Simulation summary

Calculations on the (110) surface of molybdenum phosphide in I4₁md (thickness t = 7.9 Å) with DFT (r2SCAN) yield a density of states within about 0.2 eV of the Fermi energy of 0.763 states/eV per atom.
With DFT (PBEsol), we obtain for Nb₂Se in C2/m an enthalpy of formation of -0.6 eV atom⁻¹.
With r²SCAN+SOC, we obtain for the (100) surface of LaPdZnGe₂ in I-4m2 (thickness t = 6.3 Å) (remark: doubtful: the cell's symmetry or starting geometry may have kept it from a lower structure) a density of states within about 0.2 eV of the Fermi energy of 0.508 states/eV per atom.
Calculations on Ba2Bi2NiTe2O12 in R-3 with N12-SX yield a calculated E_g of 4.5 eV.
With rSCAN, we obtain for Hf-site W in ScHf₂B₆ in P-31m (1 out of 12) a density of states within about 0.4 eV of the Fermi energy of 0.129 states/eV per atom.
With TASK, we obtain for CsAcSSe in R3m a calculated smallest direct gap of 4.352 eV.
With DFT (PBEsol), we obtain for vanadium-site Cd (7-fold site) in V₅Se₄ in I4/m (1 out of 15) a density of states within about 0.4 eV of the Fermi energy of 0.739 states/eV per atom.
Calculations on the (101) surface of Ru₂Co₂CuAl₅ in P4/mmm (thickness t = 11.6 Å) with DFT (r2SCAN) yield a density of states within about 0.2 eV of the Fermi energy of 0.341 states/eV per atom and a maximum spin magnetic moment on a single atom of 1.865 μB.